First-principles data

a (110)-oriented Hf2PtCu surface in P4/mmm (4.7 Å slab) was studied in RPBE (remark: doubtful: it includes the strain energy of another functional's geometry), where its surface energy equals 1.49 J/m². A Cu substitutional on Mn in manganese aluminum boride MAB phase in Cmmm (substitution level 1/10) was studied in vdW-DF-cx, where its density of states within about 0.4 eV of the Fermi level equals 0.491 states/eV per atom, its spin polarisation near the Fermi level equals 13.81 %, its net spin moment of the cell equals 2.134 μB and its largest spin moment on one atom equals 0.520 μB.